Computed values

According to r2SCAN on HSE06 geometries, the F_O-Ca_Hf associate in monoclinic HfO₂ [#14] (charge 0, spin 1/2, on the O site with 3 Hf at a mean 2.08 Å, about C1 symmetry, nucleus: Ca with 1 F at 2.23 Å and 6 O at 2.25 to 2.38 Å, part of the defect, 2.35 Å from the atom with the most spin) (remark: this charge is never the stable one; the sign means little, as η is near 1) has a ⁴³Ca quadrupolar coupling constant C_Q of 3.30 MHz.

At the transition-state theory on ωB97M-V//r2SCAN+rVV10 level, the etch step (*O)3Si(OH) + HF(g) + HF(g) → (*O)3SiF + HF(g) + H2O(g) (HF replacing OH, with a second HF as the proton's relay) on amorphous SiO₂ surface with an OH density of 4.1 nm⁻² (Si site, starting Si-O bonds (Å): 1.59, 1.61, 1.64, 1.65, cell 1.45 nm²) (remark: r2SCAN+rVV10 missed its lab check on barriers; one patch of a glass that a learned potential made; one site of one small amorphous model; the surface is metastable, as it has a lower form) shows a log10(k/s⁻¹) from the adsorbed state at 25 °C of -8.6, a log10(k/s⁻¹) from the adsorbed state at 250 °C of 0.2 and a log10(k/s⁻¹) from the adsorbed state at 600 °C of 4.9.

According to r2SCAN meta-GGA, a pair made of a vanadium-on-Si substitution and a S-on-C substitution in 4H-SiC (4H polytype, charge +1, C3v symmetry, atom: the defect's S, with 3 Si and 1 V as neighbours) has an on-site force constant along the stiffest axis (all other atoms fixed) of 19.5 eV/Å², a self-force constant along the middle principal axis with the rest of the lattice frozen of 19.4 eV/Å² and a self-force constant along the softest principal axis with the rest of the lattice frozen of 18.2 eV/Å².

At the PBEsol on HSE06 geometries level, the Si_Ga-Li_Ga associate in wurtzite GaN (charge +1, spin 1, about C1 symmetry, nucleus: Si with 4 N at 1.73 to 1.80 Å, part of the defect, 3.87 Å from the atom with the most spin) shows a spin-up minus spin-down electron count in the atom's Voronoi cell of 0.000 electrons.

At the r2SCAN ΔSCF on r2SCAN+rVV10 geometries level, a C atom (bonded to 2 N, and to Zr of the surface) of intact adsorbed 1,3-dimethylimidazol-2-ylidene on hydroxylated m-ZrO₂(-111) slab with 4.5 bridge-bonded OH per nm² of surface (surface concentration Γ = 0.75 nm⁻²) (remark: its lab check passed, but had no case like this; a bond of the surface opens) shows a C 1s binding energy (referenced to the vacuum level of the adsorbate-free surface, calibrated to one measured line) of 290.38 eV.

According to r2SCAN on HSE06 geometries, the V_O-Ga_Al associate in sapphire (Al₂O₃) (charge +1, spin 1/2, about C1 symmetry, nucleus: O with 3 Al at 1.83 to 1.98 Å and 1 Ga at 2.05 Å, 2.05 Å from the atom with the most spin) (remark: this charge is never the stable one; in a test radical the isotropic part was over 25% off the all-electron value) has a ¹⁷O isotropic hyperfine coupling constant of -37.8 MHz and a ¹⁷O anisotropic HFCC A_aniso (A∥ = A_iso + 2A_aniso) of -8.52 MHz.

At the HISS level, N_O in alpha-quartz GeO₂ [#152] (spin state with total moment 1 μB for defect charge 0 and 0 μB for defect charge -1) (remark: such barriers missed their lab check, and real ones can be far lower) shows a classical electron-capture energy barrier from the crossing of the configuration-coordinate curves, initial charge 0 of 0.36 eV, a Marcus barrier for conduction-band electron capture by the 0 charge state of 0.37 eV, a classical barrier to hole trapping by the defect in charge state -1, from configuration-coordinate curves of 2.38 eV and an E_b (Marcus), hole capture, q = -1 of 2.06 eV.

At the r2SCAN meta-GGA level, the Oᵢ-Ti_Ga associate in β-Ga₂O₃ (charge -1, on the Ga site with 6 O at 1.94 to 2.07 Å, atom: O with 1 Ti at 1.91 Å, 2 Ga at 1.93 Å and 4 O at 2.22 to 2.48 Å, part of the defect) shows a ground-state partial charge on oxygen from Bader analysis of -1.19 e.

At the r2SCAN meta-GGA level, boron trapped by the tantalum vacancy in Ta₂N [#162] (B coordinated by 5 Ta and 2 N, vacancy formation energy included, B referenced to α-rhombohedral boron and removed Ta to elemental Ta) (remark: not checked against measurements; a site further from the vacancy may bind it more) shows an E_sol (no ZPE) of 2.57 eV.

According to HSE06 hybrid DFT, an O vacancy with 2 N in place of 2 O beside it near the interface of amorphous Al2O3 on β-Ga2O3(-201) (site 1.1 Å deep in the β-Ga₂O₃ layer from interface 1) (remark: one site in one model) has a net spin magnetic moment in charge state -2 of 0.00 Bohr magnetons.

According to optB88-vdW//rev-vdW-DF2, AlCl₄ surface species on a NiAl(100) slab with aluminum termination (remark: the same calculation in rev-vdW-DF2 missed its lab check; some starts fell apart, so it may be short-lived) has a formation energy E_f with respect to solid aluminum and gaseous HCl and H₂ of -7.78 eV.

According to r2SCAN + T-matrix and Boltzmann transport, Ni_Si in Si-I (charge state -1, 1 unpaired electron, free-carrier scattering neglected, defect concentration 1 × 10²⁰ cm⁻³) (remark: this method missed its lab check on dopants that give free carriers; leaves out scattering by the defect's spin or reorientation; rough, as its electronic state depends on the k-points; sensitive to a small gap between the defect's levels) has a drop in κ_lat at T = 300 K of 73 % and a 300 K thermal resistivity rise due to defects of 16 m K/kW.